DFT results

Q: What does DFT-LDA give for La-substituted m-phase Hf0.5Zr0.5O2 (P21/c) with a La cation fraction of 6.25% and a compensating O-vacancy fraction of 1.56% (epitaxial constraint: polar phase (001), biaxial strain -2%, orientation of lowest energy for this phase, 1 SQS, Hf15Zr15La2O63) (remark: not checked against measurements)?
A: The total energy relative to the ferroelectric orthorhombic (Pca2_1) film is -5.1 meV per formula unit.

Task: estimate the DFT (r2SCAN) result for monoclinic (P21/c) Hf0.5Zr0.5O2 with Y on 6.25% of the cation sites and compensating vacancies on 1.56% of the O sites (clamped to the polar phase's (111) plane at 0% biaxial strain, in its own lowest orientation, one quasi-random Hf15Zr15Y2O63 cell) (remark: not checked against measurements; the monoclinic phase is strongly distorted).
Answer: total energy relative to the ferroelectric orthorhombic (Pca2_1) film 26.5 meV per formula unit